DFT results

[DFT (r2SCAN)] In8AlGaP6Bi4 [#5]: density of states within about 0.4 eV of the Fermi level = 0.064 states/eV per atom